DFT results

- YMnAs<sub>2</sub> [P4/nmm, #129], (100)-oriented surface, t<sub>film</sub> = 3.9 Å: DFT-r2SCAN (remark: doubtful: it includes the strain energy of another functional's geometry) γ<sub>surf</sub> 1.20 J m⁻²
- ordered Hf<sub>0.5</sub>Zr<sub>0.5</sub>O<sub>2</sub> [Pmmn, #59], (010)-oriented surface, t<sub>film</sub> = 5.4 Å: MACE-MPA-0 (machine-learned potential) γ<sub>surf</sub> 1.58 J m⁻²
- RhCo<sub>4</sub>Ni<sub>2</sub> [R3m, #160], (11-20)-oriented surface, t<sub>film</sub> = 5.1 Å: DFT-PBE γ<sub>surf</sub> 2.25 J m⁻²
- Ag3Al [Pmmn], (100) surface, 9.2 Å film: DFT-r2SCAN γ<sub>surf</sub> 0.96 J m⁻²
- vacancy-ordered double perovskite Cs<sub>2</sub>SnCl<sub>6</sub> [Fm-3m, #225], (111)-oriented surface, t<sub>film</sub> = 12.4 Å: DFT (LDA) (remark: doubtful: it includes the strain energy of another functional's geometry) γ<sub>surf</sub> 0.12 J m⁻²
- C49 ZrSi<sub>2</sub>, (001)-oriented surface, t<sub>film</sub> = 9.2 Å: DFT (LDA) (remark: doubtful: it includes the strain energy of another functional's geometry) γ<sub>surf</sub> 1.83 J m⁻²
- L12 Fe<sub>3</sub>Pt, (111)-oriented surface, t<sub>film</sub> = 8.5 Å: WC (remark: doubtful: it includes the strain energy of another functional's geometry) γ<sub>surf</sub> 2.23 J m⁻²
- trigonal Te [P3<sub>1</sub>21, #152], (10-11)-oriented surface, t<sub>film</sub> = 14.8 Å: MACE-MPA-0 (machine-learned potential) (remark: doubtful) γ<sub>surf</sub> 0.38 J m⁻²
- GaAlSb2 [Cm], (010) surface, 5.6 Å film: PET-OMat-S (machine-learned potential) γ<sub>surf</sub> 0.17 J m⁻²
- ε-FeSi [P213], (001) surface, 8.8 Å film: DFT-r2SCAN (remark: doubtful: it includes the strain energy of another functional's geometry) γ<sub>surf</sub> 2.15 J m⁻²
- SrAlSi [P-6m2, #187], (11-20)-oriented surface, t<sub>film</sub> = 4.2 Å: WC (remark: doubtful: it includes the strain energy of another functional's geometry) γ<sub>surf</sub> 1.00 J m⁻²
- LiAg<sub>3</sub> [I4/mmm, #139], (100)-oriented surface, t<sub>film</sub> = 7.9 Å: PBE+D4 (remark: doubtful: it includes the strain energy of another functional's geometry) γ<sub>surf</sub> 1.24 J m⁻²
- α-quartz GeO<sub>2</sub> [P3<sub>2</sub>21, #154], (0001)-oriented surface, t<sub>film</sub> = 5.7 Å: rigid-ion Morse (force field) γ<sub>surf</sub> 2.29 J m⁻²
- HgSn<sub>3</sub> [P6<sub>3</sub>/mmc, #194], (0001)-oriented surface, t<sub>film</sub> = 5.5 Å: DFT-PBEsol γ<sub>surf</sub> 0.37 J m⁻²
- ZrNiSi<sub>2</sub> [Pmn2<sub>1</sub>, #31], (100)-oriented surface, t<sub>film</sub> = 7.7 Å: optB86b-vdW (remark: doubtful: it includes the strain energy of another functional's geometry) γ<sub>surf</sub> 1.60 J m⁻²
- BaPbSO<sub>6</sub> [F-43m, #216], (110)-oriented surface, t<sub>film</sub> = 8.8 Å: DFT-PBEsol (remark: doubtful: the cell's symmetry or starting geometry may have kept it from a lower structure) γ<sub>surf</sub> 0.58 J m⁻²
- Pb<sub>3</sub>S<sub>2</sub>Se [P-3m1, #164], (10-10)-oriented surface, t<sub>film</sub> = 7.3 Å: TPSS (remark: doubtful: it includes the strain energy of another functional's geometry) γ<sub>surf</sub> 0.36 J m⁻²
- ordered MgS<sub>0.5</sub>Se<sub>0.5</sub> [P3m1, #156], (11-20)-oriented surface, t<sub>film</sub> = 12.5 Å: PW91 (remark: doubtful: it includes the strain energy of another functional's geometry) γ<sub>surf</sub> 0.45 J m⁻²
- rock-salt HfC [Fm-3m], (001) surface, 11.6 Å film: WC (remark: doubtful: it includes the strain energy of another functional's geometry) γ<sub>surf</sub> 1.95 J m⁻²; vs experiment: HfC (phase not stated): mean surface energy 1.825 J/m² (1773 K, multiphase equilibrium)
- 2H-AlN, (10-10)-oriented surface, t<sub>film</sub> = 8.1 Å: DFT-PBE (remark: doubtful: it includes the strain energy of another functional's geometry) γ<sub>surf</sub> 2.17 J m⁻²
- Y2Sc3N5 [I4/mmm], (110) surface, 9.3 Å film: DFT-PBEsol γ<sub>surf</sub> 1.06 J m⁻²
- WMoB2 [I-4m2], (100) surface, 4.7 Å film: DFT-PBEsol γ<sub>surf</sub> 3.97 J m⁻²
- PdAg<sub>2</sub> [Immm, #71], (001)-oriented surface, t<sub>film</sub> = 13.0 Å: AM05 (remark: doubtful: it includes the strain energy of another functional's geometry) γ<sub>surf</sub> 1.20 J m⁻²
- ordered Hf<sub>0.5</sub>Zr<sub>0.5</sub>S<sub>2</sub> [P2<sub>1</sub>/c, #14], (010)-oriented surface, t<sub>film</sub> = 12.5 Å: DFT-PBE (remark: doubtful: it includes the strain energy of another functional's geometry) γ<sub>surf</sub> 0.38 J m⁻²
- Nb<sub>2</sub>C [P-3m1, #164], (11-20)-oriented surface, t<sub>film</sub> = 4.7 Å: DFT-PBE γ<sub>surf</sub> 2.95 J m⁻²
- HfGa [P-6m2, #187], (11-20)-oriented surface, t<sub>film</sub> = 7.8 Å: PET-OMat-S (machine-learned potential) γ<sub>surf</sub> 1.30 J m⁻²
- ordered Al<sub>0.5</sub>Ga<sub>0.5</sub>N [P-4m2, #115], (100)-oriented surface, t<sub>film</sub> = 14.1 Å: DFT-r2SCAN γ<sub>surf</sub> 2.26 J m⁻²
- WC-type MoP, (11-20)-oriented surface, t<sub>film</sub> = 8.0 Å: optB88-vdW (remark: doubtful: it includes the strain energy of another functional's geometry) γ<sub>surf</sub> 2.61 J m⁻²
- wurtzite ZnO [P63mc], (10-10) surface, 8.5 Å film: DFT-PBE γ<sub>surf</sub> 0.84 J m⁻²
- YSc [P-6m2, #187], (11-20)-oriented surface, t<sub>film</sub> = 6.9 Å: PET-OMAD-S (machine-learned potential) γ<sub>surf</sub> 1.06 J m⁻²
- CoNi<sub>2</sub>Si<sub>6</sub> [Immm, #71], (001)-oriented surface, t<sub>film</sub> = 11.4 Å: MACE-MPA-0 (machine-learned potential) γ<sub>surf</sub> 1.32 J m⁻²
- Co<sub>2</sub>NiSi<sub>6</sub> [P-3m1, #164], (11-20)-oriented surface, t<sub>film</sub> = 7.5 Å: PET-MAD-S 1.6 (machine-learned potential) γ<sub>surf</sub> 1.74 J m⁻²